Cl-doped amorphous In-Ga-O (one Cl_O, In:Ga = 1:2) by DD-PBE0 (remark: a learned potential made the glass; not checked against measurements; a lower hop is often missed; one hop doesn't show how mobile it is) => site-to-site standard deviation of the lowest single-hop migration barrier of Cl in charge state +1 0.84 eV
β-Si3N4(0001) with 6.0 NH2 and 6.0 NH per nm², band of the symmetric N-H stretch of hydrogen-bonded NH2 bonded to Si (mixed with the N-H stretch of weakly hydrogen-bonded NH bonded to two Si; one mode per cell) at the reacting site after the step N-H* + N-Hf(NH2)3* → (N)2Hf(NH2)2* + NH3 (earlier: HfCl4 binds at N-H and loses Cl as HCl, then NH3 replaces the grafted group's Cl with NH2, releasing HCl (three times)), 1.5 nm² cell by PBEsol (remark: such values missed their lab check in r2SCAN+rVV10; the product may have lower forms) => harmonic wavenumber 3263 cm^-1
clean rutile SnO₂(110), ordered monolayer of the carboxylic acid C19H38O2 (R-COOH → RCOO* + H*, R = octadecyl, H* on a surface anion), Γ = 3.11 molecules nm⁻², 2/cell by rev-vdW-DF2 (remark: this kind of calculation missed its lab check; sensitive to the slab's thickness) => coating thickness t (highest atom of the surface before coating to highest atom of the monolayer, H ignored) 13.9 Å
V_N near the SiO₂/GaN(11̄00) interface, at a depth of 0.5 Å in the GaN from interface 1, with 3 Ga + 1 Si as nearest neighbors by HSE06 (remark: one site in one model) => net spin magnetic moment in charge state +2 1 μB, closest Si···Ga approach across the vacancy at charge state +2 3.01 Å, peak single-atom spin from Hirshfeld population analysis, on Ga, in the +2 charge state 0.34 μB
(0001) GaN capped with Al₂O₃, O atom (bonded to 3 Al at 1.73 to 1.86 Å; 3.0 Å from the defect's centre; 2.9 Å into the amorphous Al2O3 from the interface at the Ga face (0001) of GaN) at an O vacancy with added H (charge +1; 0.7 Å into the amorphous Al2O3 from the interface at the Ga face (0001) of GaN) in a stack by r2SCAN ΔSCF on HSE06 geometries (remark: atoms' shifts narrowly missed their lab check; one small model of the interface; the glass has partly ordered) => core-level shift (CLS) of O 1s from its mean binding energy inside the pristine (defect-free) amorphous Al₂O₃ -0.06 eV
the gas-phase oxidative addition Ru(CH3)Cp(CO) + Cl2 → Ru(CH3)CpCl2(CO) by ωB97X-D3(BJ) => Hirshfeld charge at the Ru center of the product 0.43 e
amorphous gallium-zinc oxide (2:1 Ga:Zn), O atom (bonded to 2 Ga and 2 Zn; 3.80 Å from the defect) at an O vacancy (charge +2; the missing O was bonded to 2 Ga and 1 Zn; nearest metals Zn at 1.9 Å, Ga at 2.5 Å, Ga at 2.8 Å, Ga at 2.8 Å and Ga at 3.2 Å) by r2SCAN (remark: such values missed their lab check; a learned potential made the glass) => C_Q (e²qQ/h) of ¹⁷O 1.76 MHz, quadrupolar asymmetry 0.37
gaseous HfBr, name: hafnium monobromide by binary-encounter-Bethe (BEB) theory on G0W0 levels//ωB97X-D3(BJ) (remark: not checked against measurements) => total electron ionization cross section at 8 eV 0.502 Å², total electron ionization cross section at 10 eV 1.70 Å², total electron ionization cross section at 12 eV 2.93 Å², total electron ionization cross section at 15 eV 5.10 Å², total electron ionization cross section at 20 eV 7.62 Å², total electron ionization cross section at 30 eV 10.0 Å²
an O vacancy with added N near the interface of amorphous HfO2 on amorphous InGaZn4O7, 1.0 Å into the amorphous HfO2 from interface 1 by HSE06 (remark: one site in one model) => net spin magnetic moment in charge state +5 0.00 μB, d_min of the N atom (bond to O, q = +5) 1.202 Å, net atomic charge on the N atom from IAO population analysis, charge state +5 0.33 e
gas-phase dissociation BMe2(acac) → BMe(acac) + CH3, acac: acetylacetonato by ωB97M-V//ωB97X-D3(BJ) (remark: not checked against measurements) => BDE(0 K) 2.31 eV
bare Cu(111) slab, O atom (bonded to C and Sn) of intact adsorbed Sn(OMe)4, 1.14 nm⁻² coverage by PBEsol ΔSCF on r2SCAN+rVV10 geometries (remark: not checked against measurements; partly dissociated, with a bond stretched by over 18%; a charge-transfer final state, so the main line may lie higher) => core-level O 1s binding-energy shift (relative to O bonded to C and Sn in gaseous Sn(OMe)4, after adding the adsorbate-free surface's work function) -1.71 eV
amorphous phase of In-Ga-Zn-O with 3:2:1 cation stoichiometry, O atom (bonded to 2 In and 1 Ga; 3.47 Å from the defect) at an O vacancy (charge 0; the missing O was bonded to 1 In, 1 Ga and 2 Zn; nearest metals Ga at 1.7 Å, Zn at 2.0 Å, In at 2.4 Å, Zn at 2.5 Å and Ga at 3.2 Å) by r2SCAN (remark: such values missed their lab check; a learned potential made the glass) => C_Q (e²qQ/h) of ¹⁷O 3.56 MHz, quadrupolar asymmetry 0.50
W adatom on pseudomorphic 2 ML Ta/Mo(110) by PBEsol (remark: not checked against measurements; the added element's arrangement is assumed) => minimum activation energy for surface diffusion by hopping 0.628 eV
hexagonal TiB₂ [P6/mmm], vacancy-mediated hafnium diffusion, occupying the Ti lattice site, associated with a missing Ti atom by r2SCAN (remark: not checked against measurements; activation energies built on it missed their lab check) => activation energy for migration within the (001) plane 6.65 eV, upper-bound activation energy for migration in three dimensions 10.93 eV, peak energy of the highest impurity–vacancy exchange step, measured from the most strongly bound impurity–vacancy pair 6.65 eV
monoclinic ZrO₂, vanadium replacing zirconium, charge -1, spin 1, about C1 symmetry, nucleus: V with 7 O at 2.02 to 2.33 Å, part of the defect and with the most spin by PBEsol on HSE06 geometries (remark: transition-metal guests' couplings missed their lab check; the orbital term is left out, and may be large) => isotropic part of the ⁵¹V A tensor -122 MHz, A_dip(⁵¹V) (A∥ = A_iso + 2A_dip) 22.9 MHz
amorphous HfO₂ with 6.7 OH/nm², band of the antisymmetric Hf-O stretch of O bonded to two Hf (one mode per cell) at the reacting site after the step O-HfCl3* + H2O → O-HfCl2(OH)* + HCl (earlier: HfCl4 binds at O-H and loses Cl as HCl), cell area 1.2 nm² by PBEsol (remark: such values missed their lab check in r2SCAN+rVV10; one small patch, and a learned potential made the glass; the product may have lower forms) => harmonic wavenumber 785 cm^-1
polar orthorhombic (Pca21) HfO₂ with Ce on 6.25% of the cation sites, (001)-oriented film at +3% epitaxial strain, biaxial, one Hf₃₀Ce₂O₆₄ special quasirandom structure, uniform switching through the Pbcm phase, oxygen ions passing through the cation planes by r2SCAN (remark: not checked against measurements) => ferroelectric switching barrier 198.2 meV per formula unit, energy of the switched state referenced to the as-built state, dopants staying on the same sites -0.1 meV per formula unit, spontaneous polarization Ps (half the switched charge along c) 78.6 μC/cm2
transition state in the aqueous cleavage of the Si-O bond of Si(CH=CH2)(CH3)2-OSiH3 (a cluster model of a silylated oxide or low-k film) by acid hydrolysis with H3O⁺, 3 further explicit waters, etchant at 1 mol/L, direct path with no adduct; at this point: Si-O forms, Si-O breaks and H transfer by ωB97M-V/SMD//B3LYP-D4 => Wiberg bond order between the central Si and the leaving O 0.51, IAO charge on the central Si atom 1.52 e, leaving O atom charge (IAO) -0.84 e, Wiberg bond index of the forming Si–O bond 0.07
3C-GaP, tin replacing phosphorus, M_tot = 2 μ_B at q = +1, M_tot = 1 μ_B at q = 0 by HISS (remark: the spin is unsure) => mass-weighted atomic displacement between the relaxed +1 and 0 charge states 2.09 amu^½ Å, largest atom displacement on changing charge state, +1/0 0.11 Å
rhombohedral Sb₂Te₃ [R3̄m], tetradymite structure, uniaxial tension along [21̄1̄0], other stresses relaxed by optB88-vdW (remark: past the first instability in r2SCAN+rVV10) => true stress at 7.5% tensile strain 3.13 GPa, true stress at 10% tensile strain 3.86 GPa, true stress at 12.5% tensile strain 4.36 GPa, true stress at 15% tensile strain 4.78 GPa, true stress at 17.5% tensile strain 5.19 GPa, true stress at 20% tensile strain 5.73 GPa
aqueous cleavage of the Ti-N bond of Ti(OOH)(OH)2-NHTi(OH)3 (a cluster model of titanium nitride in peroxide) by H2O2 (keeping its O-O bond), 3 added explicit waters, c(etchant) = 1 mol/L, via initial addition of the new group to the metal by ωB97M-V/SMD//B3LYP-D4 (remark: this method missed its lab check; the vibrations don't confirm a saddle; includes the metal's uptake of water; the metal may hold too few waters; forms with a further bridge, which can be much lower, were left out) => electronic energy of TS4 (Ti–N bond cleavage) relative to the separated reactants -77.1 kJ mol⁻¹
reaction Ru(cymene)(tmm)* → Ru(CH2C(CH)CH2)(cymene)* + H* on Ru(0001) precovered with 5.0 O per nm², 1.59 nm² cell, cymene: p-cymene, tmm: trimethylenemethane by r2SCAN+rVV10//rev-vdW-DF2 (remark: the same calculation in rev-vdW-DF2 missed its lab check on clean surfaces' barriers; the barrier may be too low, as DFT didn't follow the whole path) => activation energy (Ea) relative to the adsorbed reactant state 0.58 eV
PtSSe(Se-Pt-S)/HfS₂ in AbC CbA stacking, PtSSe on top and its atoms listed from the bottom, stacking order: bottom → top, anions: uppercase, in-plane lattices: strained to match by rev-vdW-DF2 (remark: not checked against measurements) => Δφ (electrostatic potential in vacuum, above minus below) -544.9 mV
wurtzite ZnO with Li on 8.33% of the cation sites and Y on 8.33% of the cation sites, stress-free, one quasi-random Zn40Li4Y4O48 cell by r2SCAN (remark: the same calculation in HSE06 missed its lab check) => calculated VBM–CBM gap (counting any defect levels) 1.50 eV